| Formula | Theory | Length of the Si–H bond in the adsorbed state [Å] |
|---|---|---|
| SiHN(CH2CH(CH3)(O))(CH3)2 adsorbed on Ni(111) | rev-vdW-DF2 | 1.51 |